Calculated properties

Lu on Hf's site next to S on O's site in monoclinic HfO2 (P21/c) was studied in r²SCAN (remark: the host may rearrange around Lu_Hf–S_O(+5); Lu_Hf–S_O(+5) may not be converged; the host may rearrange around S_O(+6); S_O(+6) may not be converged; a level of Lu_Hf–S_O may be missing), where its binding energy (positive if they attract) (Lu_Hf(-1) + S_O(+6) → Lu_Hf–S_O(+5)) equals 1.74 eV.